Relaxed structures from a DFT study of Te on P's site next to a vacancy of P in GaP (F-43m)

They can include metastable forms, forms that only their symmetry keeps from distorting, and reference structures, such as a clean host or a free molecule. Many lattices were held, and may come from another functional. Learned potentials proposed many of the starting structures, and made any amorphous part.

A supercell with the defect (108 Ga, 106 P and 1 Te atoms, charge +2), relaxed in r2SCAN:
215
Lattice="0 0 16.3558 0 16.3559 0 -16.3559 0 0" pbc="T T T"
Ga -2.728 2.728 0.001
Ga -0.005 5.438 0.014
Ga -10.903 5.452 -0.001
Ga -13.629 8.171 0.003
Ga -10.903 10.901 0
P -15.018 1.39 1.348
P -4.094 6.816 1.348
P -14.985 12.244 1.341
P -1.405 15.008 1.329
P -9.544 1.365 1.363
P -4.095 1.368 1.364
P -12.269 4.09 1.364
P -6.822 4.091 1.355
P -1.365 4.067 1.385
P -14.995 6.808 1.365
P -9.544 6.816 1.361
P -12.268 9.539 1.365
P -6.819 9.541 1.354
P -1.361 9.527 1.351
P -9.542 12.269 1.359
P -4.098 12.265 1.352
P -12.266 14.985 1.362
P -6.825 15.001 1.351
Ga -13.542 0.13 2.637
Ga -0.122 13.528 2.588
Ga -8.179 0.007 2.723
Ga -2.722 0.03 2.73
Ga -10.891 2.745 2.726
Ga -5.46 2.737 2.719
Ga -13.632 5.448 2.728
Ga -8.182 5.453 2.721
Ga -2.731 5.459 2.712
Ga -10.906 8.171 2.726
Ga -5.469 8.164 2.711
Ga -0.005 8.164 2.722
Ga -2.772 10.849 2.69
Ga -13.632 10.89 2.729
Ga -8.184 10.897 2.718
Ga -10.889 13.635 2.728
Ga -5.487 13.614 2.694
Ga -0.01 2.71 2.776
P -12.252 1.39 4.113
P -6.818 1.371 4.084
P -15.003 4.092 4.099
P -9.537 4.096 4.094
P -4.119 4.128 4.069
P -12.269 6.808 4.091
P -6.828 6.818 4.085
P -1.365 6.809 4.085
P -14.99 9.527 4.087
P -9.538 9.533 4.086
P -4.106 9.517 4.086
P -12.243 12.243 4.082
P -1.369 12.209 4.075
P -6.823 12.264 4.086
P -9.534 14.995 4.089
P -4.126 15.027 4.065
P -1.4 1.354 4.159
Te -15.171 15.073 4.268
Ga -2.97 13.415 5.216
Ga -2.771 2.784 5.424
Ga -2.738 8.154 5.443
Ga -5.481 10.873 5.432
Ga -10.887 0 5.452
Ga -5.475 0.026 5.472
Ga -13.682 2.708 5.461
Ga -8.178 2.73 5.454
Ga -10.917 5.438 5.457
Ga -5.47 5.465 5.452
Ga -0.01 5.453 5.462
Ga -13.625 8.164 5.458
Ga -8.187 8.168 5.45
Ga -0.008 10.843 5.459
Ga -10.882 10.887 5.459
Ga -8.179 13.629 5.454
Ga -13.491 13.527 5.573
Ga -0.569 0.066 6.015
P -9.54 1.366 6.817
P -4.077 1.381 6.795
P -12.289 4.066 6.818
P -6.811 4.085 6.814
P -1.369 4.09 6.821
P -14.988 6.808 6.818
P -9.545 6.801 6.817
P -4.096 6.811 6.818
P -12.253 9.525 6.814
P -6.823 9.532 6.822
P -1.363 9.504 6.816
P -14.974 12.204 6.821
P -4.102 12.243 6.839
P -9.536 12.268 6.819
P -6.819 14.996 6.813
P -15.066 1.354 6.851
P -12.233 15.007 6.856
Ga -2.549 0.036 7.997
Ga -13.635 0.029 8.17
Ga -8.177 0.006 8.18
Ga -10.905 2.727 8.18
Ga -5.446 2.73 8.183
Ga -16.328 2.785 8.223
Ga -8.175 5.445 8.18
Ga -13.615 5.459 8.184
Ga -2.726 5.454 8.178
Ga -16.346 8.153 8.191
Ga -10.885 8.171 8.188
Ga -5.453 8.172 8.18
Ga -13.59 10.845 8.224
Ga -8.167 10.913 8.182
Ga -2.714 10.858 8.166
Ga -10.872 13.629 8.207
Ga -5.444 13.665 8.18
Ga -16.106 13.395 8.437
P -3.963 15.025 9.415
P -12.269 1.366 9.545
P -6.802 1.361 9.531
P -1.344 1.38 9.527
P -9.537 4.082 9.541
P -4.088 4.093 9.539
P -12.251 6.816 9.546
P -6.815 6.813 9.541
P -1.365 6.811 9.548
P -9.527 9.548 9.542
P -4.09 9.539 9.543
P -6.794 12.283 9.534
P -14.973 4.128 9.571
P -14.989 9.516 9.559
P -1.387 12.238 9.559
P -12.255 12.263 9.55
P -14.969 15.027 9.577
P -9.524 14.999 9.555
Ga -5.384 0.005 10.836
Ga -10.899 0.004 10.904
Ga -0.023 0.025 10.926
Ga -13.623 2.736 10.912
Ga -8.17 2.722 10.903
Ga -2.732 2.729 10.896
Ga -10.894 5.447 10.908
Ga -5.453 5.452 10.905
Ga 0.001 5.466 10.922
Ga -13.614 8.163 10.922
Ga -8.173 8.177 10.906
Ga -2.727 8.172 10.905
Ga -16.336 10.869 10.937
Ga -10.887 10.898 10.915
Ga -5.449 10.91 10.901
Ga -13.598 13.613 10.939
Ga -8.159 13.635 10.906
Ga -2.729 13.665 10.897
P -4.081 12.282 12.247
P -6.77 15.006 12.222
P -14.989 1.37 12.268
P -9.536 1.363 12.264
P -4.079 1.361 12.253
P -12.259 4.09 12.274
P -6.813 4.088 12.265
P -1.361 4.085 12.262
P -14.988 6.818 12.281
P -9.536 6.816 12.267
P -4.089 6.813 12.267
P -12.257 9.541 12.272
P -6.809 9.546 12.262
P -1.369 9.53 12.277
P -14.989 12.263 12.276
P -9.528 12.272 12.265
P -12.256 15 12.277
P -1.361 14.996 12.272
Ga -13.628 0.006 13.63
Ga -8.152 0.002 13.603
Ga -2.729 0.006 13.629
Ga -10.897 2.726 13.631
Ga -5.451 2.723 13.621
Ga -0.001 2.73 13.63
Ga -2.728 5.446 13.627
Ga -13.625 5.453 13.634
Ga -8.176 5.451 13.628
Ga -16.354 8.168 13.641
Ga -10.898 8.174 13.634
Ga -5.453 8.178 13.625
Ga -13.62 10.896 13.637
Ga -8.175 10.902 13.628
Ga -2.729 10.913 13.619
Ga -10.892 13.627 13.631
Ga -5.454 13.635 13.612
Ga -0.001 13.629 13.631
P -12.268 1.365 14.995
P -6.813 1.364 14.987
P -1.366 1.366 14.991
P -14.998 4.095 14.989
P -9.541 4.09 14.992
P -4.089 4.083 14.988
P -12.264 6.815 14.996
P -6.815 6.816 14.988
P -1.363 6.801 14.997
P -14.989 9.533 14.992
P -9.539 9.543 14.992
P -4.089 9.548 14.98
P -12.262 12.269 14.995
P -6.813 12.273 14.98
P -1.367 12.268 14.989
P -14.993 14.995 14.986
P -9.525 14.998 14.977
P -4.103 14.999 14.976
Ga -10.892 0.005 16.343
Ga -5.453 0.005 16.35
Ga -0.001 0 16.338
Ga -13.63 2.745 16.343
Ga -8.18 2.727 16.349
Ga -5.456 5.448 16.346
Ga -2.736 8.172 16.338
Ga -5.462 10.899 16.34
Ga -0.006 10.888 16.335
Ga -13.632 13.635 16.341
Ga -8.179 13.628 16.344
Ga -2.755 13.63 16.324
Ga -8.181 8.174 16.351
